Computed values

Calculations on an ordered monolayer of the phosphonic acid C12H27O3P (R-PO(OH)2 → RPO3H* + H*, R = dodecyl, H* on a surface anion) on bare tetragonal SrTiO3(001), SrO-ended (molecules packed at 3.3 per nm², 1 to a cell) with r2SCAN+rVV10 on rev-vdW-DF2 geometries (remark: this kind of calculation missed its lab check; such changes were mostly too negative; protons moved, so the layer isn't quite the equation's product; includes a rearrangement of the surface) yield a work function change upon coating (vacuum level shift, no band bending) of 1.69 eV.
Calculations on the H₃PO₄ etching step on SiF₂-O in the SiF₂O(SiH₂O)₃ ring model of SiO₂, cleaving its Si-O bond in water (plus 3 explicit H2O, etchant conc. 1 M, proceeding associatively) with r2SCAN-D4/SMD//B3LYP-D4 (remark: this method missed its lab check) yield an activation free energy at 25 °C (largest rise from the reactants or any earlier minimum) of 55.6 kJ mol⁻¹ and a log10(k_Eyring/s⁻¹) per bond at 25 °C with 1 mol/L etchant of 3.1.
Calculations on N₂H₄* → 2 NH₂* on CH₂CHCH₂-precovered Ru(0001) (2.9 CH₂CHCH₂/nm²) (1.02 nm² surface supercell) with harmonic transition-state theory on rev-vdW-DF2 (remark: this method missed its lab check on clean surfaces' barriers) yield a decadic logarithm of the forward rate coefficient in s⁻¹ at 200 °C of 10.1, a decadic logarithm of the forward rate coefficient in s⁻¹ at 300 °C of 10.6, a decadic logarithm of the forward rate coefficient in s⁻¹ at 400 °C of 11.0 and a log10 of the site-normalized backward rate constant in s⁻¹ at unit coverages, 300 °C of -7.4.
With r2SCAN+rVV10//rev-vdW-DF2, we obtain for the reaction Ru(tmm)(CO)3* → Ru(CH2C(CH)CH2)(CO)3* + H* on Al/Ru-terminated RuAl(110) (tmm: trimethylenemethane) (remark: the same calculation in rev-vdW-DF2 missed its lab check; the slab's lower magnetic state isn't used) an apparent activation energy relative to the gas-phase reactant of -3.28 eV.
Calculations on a freestanding anatase-phase (I41/amd) TiO₂ nanosheet with (110) faces and 12 cation layers (after adsorption of 1 HF per 25 Å² on each of the two surfaces) with one-shot HSE06 on r2SCAN+rVV10 orbitals and geometries (remark: not checked against measurements; these methods wrongly put other TiO2 phases below rutile) yield an energy with respect to bulk rutile (P42/mnm) and gas-phase HF at 0 K of -78.2 meV per cation and an E_rel of the parent bulk (ref. bulk rutile, P42/mnm) of -90.5 meV per cation.
Calculations on the Va_{Ga}–Sc_{Ga} pair in gallium nitride (charge -2, spin 1/2, about C1 symmetry, nucleus: Sc with 4 N at 1.94 to 2.17 Å, part of the defect, 4.59 Å from the atom with the most spin) with PBEsol on HSE06 geometries (remark: not checked against measurements; the sign means little, as η is near 1) yield a nuclear quadrupole coupling constant of ⁴⁵Sc of 25.6 MHz.
Calculations on an extra Ti atom in organosilicate glass (SiCOH) with two methyl groups to three Si (charge +2, Fermi level at mid-gap, mean over cells' lowest sites) with PBEsol on r2SCAN geometries (remark: not checked against measurements; the glass is a bond-switching model) yield an incorporation energy with respect to bulk Ti of 2.62 eV and a solution energy with a gas-phase Ti atom as reference of -3.20 eV.
Calculations on N on O's site next to Si on Al's site in rhombohedral LaAlO3 (space group R-3c) (charge +4, C1 symmetry, local vibrational mode: the 4th highest of 5 found about its light atoms) with DFT (r2SCAN) yield an inclination to the c axis of the motion of the nitrogen atom in the defect of 18 °.
Calculations on the band of the symmetric N-C stretch of CH3 bonded to N (3 modes per cell) at the reacting site after the step N-H* + Hf(NMe2)4 → N-Hf(NMe2)3* + HNMe2 on (101̄0) surface of β-Si₃N₄ bearing 4.5 NH₂ and 4.5 NH per square nanometer (1.3 nm² supercell) with rev-vdW-DF2 (remark: the product may have lower forms) yield an average interatomic distance in the bonds that stretch of 1.451 Å.
With rev-vdW-DF2 with HSE06 band edges, we obtain for an Y_{Mg} center in ordered Mg₀.₁₂₅Zn₀.₈₇₅Se (space group F4̄3m) (ordered alloy, elemental reference states for all atomic chemical potentials) (remark: not checked against measurements) a formation energy ΔEf with the Fermi level at the center of the bandgap of -0.51 eV and a defect charge state q (EF at midgap) of 1 e.
Calculations on an H atom (neighbours In at 1.82 Å (which has 3 O), In at 2.04 Å (4 O); nearest O at 2.64 and 2.67 Å; H at 2.29 Å) at an O vacancy holding two H (charge 0; as two H on metals; the missing O was bonded to 3 In; nearest metals In at 2.2 Å, In at 2.3 Å, In at 2.4 Å, In at 3.2 Å and In at 3.2 Å) in In₂O₃ (amorphous) with LAK on r2SCAN geometries (remark: such values missed their lab check, which had only other elements; a learned potential made the glass) yield a C_Q (e²qQ/h) of ²H of 0.069 MHz and an asymmetry parameter η of the electric field gradient tensor of 0.10.
Calculations on an N atom (bonded to 4 Ga at 1.92 to 1.97 Å; 3.2 Å from the defect's centre; 6.1 Å into the GaN from the interface at the N face (000-1) of GaN) at an N vacancy (charge -1; 6.2 Å into the GaN from the interface at the N face (000-1) of GaN) in a stack of fully strained Al₀.₂₅Ga₀.₇₅N epilayer on GaN(0001) with PBEsol ΔSCF on HSE06 geometries (remark: atoms' shifts narrowly missed their lab check; one small model of the interface; the alloy is an ordered stand-in) yield a N 1s CLS vs. the mean BE in the defect-free GaN interior of -0.56 eV, an initial-state part of ΔEB(N 1s) w.r.t. the mean EB of interior sites in GaN with the defect absent of -0.43 eV and a N 1s CLS, final-state term (zero at the mean line inside defect-free GaN) of -0.13 eV.
Calculations on the Si_{Ge}–Ga_{Ge} pair in germanium (at the measured lattice, charge -1, C3v symmetry, atom: the defect's Si, with 1 Ga and 3 Ge as neighbours) with DFT (r2SCAN) yield an on-site force constant along the stiffest axis (all other atoms fixed) of 12.9 eV/Å², a middle eigenvalue of the on-site force-constant matrix with all other atoms held fixed of 12.2 eV/Å² and an on-site IFC (softest axis, other atoms fixed) of 12.2 eV/Å².
Calculations on a supported Pt_3 cluster on bare NiAl(110) (unreacted on the surface) with RPBE (remark: the same calculation in r2SCAN+rVV10 missed its lab check) yield a ΔE(upright or heaped − flat-lying) of 1.62 eV.
With PBEsol (partly with r2SCAN force constants) + T-matrix and Boltzmann transport, we obtain for a Mg_{Ga} center in indium gallium zinc oxide (space group R3m) (ordered model, q = -1, n_def = 1×10²⁰ cm⁻³, without phonon-carrier scattering) (remark: the same calculation in r2SCAN missed its lab check on dopants that give free carriers; the real, disordered material conducts heat much less well) an average defect scattering rate of 1.5 THz phonons from mass contrast alone of 0.23 ns⁻¹.
With PBEsol ΔSCF on r2SCAN+rVV10 geometries, we obtain for a surface O atom (bonded to 3 La, and to Zr of the adsorbate; 0.4 Å below the adsorbate-free surface's top heavy atom) beside the adsorbed product of the step O-Zr(C5H5)(NMe2)2* + H2O → O-Zr(C5H5)(NMe2)(OH)* + HNMe2 (earlier: ZrCp(NMe2)3 binds at O-H and loses NMe2 as HNMe2) on hydroxylated hexagonal La2O3(0001), with 10.0 OH per nm² (coverage 0.83 per nm²) (remark: its lab check passed, but had no case like this; one of several forms of this termination; the surface is metastable, as it has a lower form; the substrate's O line converged slowly; the product may have lower forms; a little less sure, as it converged slowly) a ΔEB(O 1s) relative to the substrate line of 0.18 eV.